Computed values

Q: What does HSE06 give for a neutral Nb vacancy (site 4 of 4) in Nb4VC2N3 in P3m1 (40-atom cell, from the pure elements) (remark: doubtful: it includes the strain energy of another functional's geometry)?
A: The formation energy is 4.2 eV.

Q: What does LDA give for Bi10Te3 in R-3m?
A: The density of states within about 0.4 eV of the Fermi level is 0.168 states/eV per atom.

Q: What does r²SCAN+D3(BJ) give for Zr2HfSSe3Te2 in Cm, No. 8?
A: The energy of mixing from Hf3SSe3Te2 and Zr3SSe3Te2 in the Cm structure is -4.217 meV/atom.

Q: What does PBEsol give for a Ga dopant on a Sn site in paolovite (SnPd2) (1 in every 8 substituted)?
A: The density of states within about 0.4 eV of the Fermi level is 0.336 states/eV per atom.

Q: What does HISS+SOC give for NbTa4C4 in I4/m, No. 87?
A: The theoretical band gap is 0.0 eV.

Q: What does EV93 give for a neutral In-site vacancy (site 1 of 2) in In2Zn3Ge3N8 in Cmm2, No. 35 (periodic cell with 32 atoms) (remark: doubtful: the cell, or its vacuum, may be too small for this result)?
A: The density of states within about 0.4 eV of the Fermi level is 0.155 states/eV per atom.

Q: What does r2SCAN give for Ti8C4O3 in C2/m, No. 12?
A: The lattice constant a is 8.568 Å, the lattice constant b is 8.602 Å and the lattice constant c is 6.043 Å.

Q: What does PBEsol give for a neutral Hf-site vacancy in Hf2CSe MAX phase (32-atom supercell, elemental reference states)?
A: The formation energy is 4.2 eV.

Task: estimate the r2SCAN result for the (110) AlYLaMg surface in F-43m, No. 216 (7.9-Å-thick slab).
Answer: mean distance to the nearest neighbour 3.202 Å, distance between the film's outermost nuclei 5.776 Å and shortest distance between two atoms 3.174 Å

Q: What does HSE06 give for the (100) AgIBr2 surface in C2/m, No. 12 (3.7-Å-thick slab)?
A: The electron affinity is 4.2 eV.

Q: What does SevenNet-l3i5 (machine-learned potential) give for the (001) surface of Fe5Co6Ga in Immm (6.0 Å film)?
A: The surface energy is 2.8 J/m2.

As measured, GeS2 (phase not stated) has a band gap of 3.4 eV.
Task: estimate the evGW0@r²SCAN result for GeS2 in P4_2/nmc, No. 137.
Answer: theoretical widest gap near the Fermi level 2.843 eV and theoretical gap between filled and empty levels 2.843 eV

Task: estimate the HSE06 result for a Pd dopant on a Ru site (site 1 of 3) in Ru3Ta2Si2 in R3m, No. 160 (1 in every 12 substituted).
Answer: theoretical widest gap near the Fermi level 0.788 eV and theoretical gap between filled and empty levels 0.000 eV

Task: estimate the r2SCAN result for Ag substituting for Ni (9-fold site) in GdNiZn in P31m (1 in 9) (remark: doubtful: it includes the strain energy of another functional's geometry).
Answer: substitution energy 0.4 eV

Q: What does PBEsol give for a neutral Cu-on-Ag antisite in Ag6Cu in R-3 (28-atom cell)?
A: The density of states within about 0.4 eV of the Fermi level is 0.274 states/eV per atom.

Q: What does r2SCAN give for the (001) scheelite-type UGeO4 surface (5.5-Å-thick slab) (remark: doubtful: the cell isn't fully relaxed)?
A: The largest spin moment on one atom is 2.006 μB.